formula & symmetry & system & functional & remark & result \\
\hline
MoPt$_{2}$ & Immm & - & HSE06 & not checked against measurements; the lattice has imaginary phonons at 295 K in one or more functionals & ρ₀λ product along a (constant mean free path approximation) 5.15 ×10⁻¹⁶ Ω m²; ρ₀λ product along b (constant mean free path approximation) 10.7 ×10⁻¹⁶ Ω m²; product of bulk resistivity and electron mean free path for current along c, with constant mean free path 16.5 ×10⁻¹⁶ Ω m²; ρλ averaged over directions at constant λ 8.62 ×10⁻¹⁶ Ω m² \\
Mo$_{2}$OsB$_{2}$ & Pnnm & DFT-r2SCAN optimised structure, c$_{0}$ < a$_{0}$ < b$_{0}$ & r²SCAN & - & ρ₀λ product along a (constant mean free path approximation) 17.6 ×10⁻¹⁶ Ω m²; ρ₀λ product along b (constant mean free path approximation) 12.5 ×10⁻¹⁶ Ω m²; product of bulk resistivity and electron mean free path for current along c, with constant mean free path 9.55 ×10⁻¹⁶ Ω m²; product of bulk resistivity and electron mean free path ρ$_{0λ}$ (constant λ, conductivity averaged over directions) 12.4 ×10⁻¹⁶ Ω m² \\
monoclinic tantalum(IV) telluride & C2/m & r2SCAN-relaxed structure, b < c < a & r²SCAN + SOC & without dispersion, so weakly bound layers or chains may lie too far apart & product of bulk resistivity and electron mean free path ρ$_{0λ}$ (constant λ, conductivity averaged over directions) 45.5 ×10⁻¹⁶ Ω m² \\
AlB2-type CaGa$_{2}$ & - & cell and coordinates from the r²SCAN meta-GGA & GGA-PBEsol & the lattice has imaginary phonons at 295 K in one or more functionals & ρ₀λ product along a (constant mean free path approximation) 16.3 ×10⁻¹⁶ Ω m²; product of bulk resistivity and electron mean free path for current along c, with constant mean free path 14.5 ×10⁻¹⁶ Ω m²; product of bulk resistivity and electron mean free path ρ$_{0λ}$ (constant λ, conductivity averaged over directions) 15.7 ×10⁻¹⁶ Ω m² \\
Li8Pb3 & R-3m & r2SCAN structure & LAK & - & ρ₀λ product along a (constant mean free path approximation) 19.3 ×10⁻¹⁶ Ω m²; product of bulk resistivity and electron mean free path for current along c, with constant mean free path 45.0 ×10⁻¹⁶ Ω m²; product of bulk resistivity and electron mean free path ρ$_{0λ}$ (constant λ, conductivity averaged over directions) 23.9 ×10⁻¹⁶ Ω m² \\
C15 ScIr2 & Fd-3m & r2SCAN structure & HSE06 & the lattice has imaginary phonons at 295 K in one or more functionals & ρ₀ × λ, isotropic constant electron mean free path 19.8 ×10⁻¹⁶ Ω m² \\
Pb & Fm-3m & - & LAK & not checked against measurements; the lattice has imaginary phonons at 295 K in one or more functionals & ρ₀ × λ, isotropic constant electron mean free path 8.28 ×10⁻¹⁶ Ω m² \\
NbBe3 & R-3m & r2SCAN structure & LAK & - & ρ₀λ product along a (constant mean free path approximation) 17.7 ×10⁻¹⁶ Ω m²; product of bulk resistivity and electron mean free path for current along c, with constant mean free path 24.1 ×10⁻¹⁶ Ω m²; product of bulk resistivity and electron mean free path ρ$_{0λ}$ (constant λ, conductivity averaged over directions) 19.4 ×10⁻¹⁶ Ω m² \\
TaNiGe & Pnma & r2SCAN-relaxed structure, b < a < c & LAK & - & ρ₀λ product along a (constant mean free path approximation) 14.0 ×10⁻¹⁶ Ω m²; ρ₀λ product along b (constant mean free path approximation) 22.7 ×10⁻¹⁶ Ω m²; product of bulk resistivity and electron mean free path for current along c, with constant mean free path 24.4 ×10⁻¹⁶ Ω m²; product of bulk resistivity and electron mean free path ρ$_{0λ}$ (constant λ, conductivity averaged over directions) 19.2 ×10⁻¹⁶ Ω m² \\
Zr$_{5}$Te$_{4}$ & I4/m & cell and coordinates from the r²SCAN meta-GGA & LAK & - & ρ₀λ product along a (constant mean free path approximation) 24.6 ×10⁻¹⁶ Ω m²; product of bulk resistivity and electron mean free path for current along c, with constant mean free path 26.6 ×10⁻¹⁶ Ω m²; product of bulk resistivity and electron mean free path ρ$_{0λ}$ (constant λ, conductivity averaged over directions) 25.2 ×10⁻¹⁶ Ω m² \\
RhTe2 & Pa-3 & r2SCAN structure & GGA-PBEsol & - & ρ₀ × λ, isotropic constant electron mean free path 14.6 ×10⁻¹⁶ Ω m² \\
Zr5SiSb3 & P63/mcm & r2SCAN structure & GGA-PBEsol & - & ρ₀λ product along a (constant mean free path approximation) 36.2 ×10⁻¹⁶ Ω m²; product of bulk resistivity and electron mean free path for current along c, with constant mean free path 21.6 ×10⁻¹⁶ Ω m²; product of bulk resistivity and electron mean free path ρ$_{0λ}$ (constant λ, conductivity averaged over directions) 29.5 ×10⁻¹⁶ Ω m² \\
HfCuSiAs & P4/nmm & cell and coordinates from the r²SCAN meta-GGA & r²SCAN + SOC & - & ρ₀λ product along a (constant mean free path approximation) 23.4 ×10⁻¹⁶ Ω m²; product of bulk resistivity and electron mean free path for current along c, with constant mean free path 73.9 ×10⁻¹⁶ Ω m²; product of bulk resistivity and electron mean free path ρ$_{0λ}$ (constant λ, conductivity averaged over directions) 30.3 ×10⁻¹⁶ Ω m² \\
γ-MoC & P-6m2 & r2SCAN structure & HSE06 & - & ρ₀λ product along a (constant mean free path approximation) 18.5 ×10⁻¹⁶ Ω m²; product of bulk resistivity and electron mean free path for current along c, with constant mean free path 23.8 ×10⁻¹⁶ Ω m²; product of bulk resistivity and electron mean free path ρ$_{0λ}$ (constant λ, conductivity averaged over directions) 20.0 ×10⁻¹⁶ Ω m² \\
CaPtSn & Pnma & r2SCAN-relaxed structure, b < a < c & LAK & - & ρ₀λ product along a (constant mean free path approximation) 32.3 ×10⁻¹⁶ Ω m²; ρ₀λ product along b (constant mean free path approximation) 16.5 ×10⁻¹⁶ Ω m²; product of bulk resistivity and electron mean free path for current along c, with constant mean free path 17.7 ×10⁻¹⁶ Ω m²; product of bulk resistivity and electron mean free path ρ$_{0λ}$ (constant λ, conductivity averaged over directions) 20.2 ×10⁻¹⁶ Ω m² \\
L10 silver antimony ditelluride & - & cell and coordinates from the r²SCAN meta-GGA & LAK & without dispersion, so weakly bound layers or chains may lie too far apart; the lattice has imaginary phonons at 295 K in one or more functionals & ρ₀λ product along a (constant mean free path approximation) 17.6 ×10⁻¹⁶ Ω m²; product of bulk resistivity and electron mean free path for current along c, with constant mean free path 25.8 ×10⁻¹⁶ Ω m²; product of bulk resistivity and electron mean free path ρ$_{0λ}$ (constant λ, conductivity averaged over directions) 19.7 ×10⁻¹⁶ Ω m² \\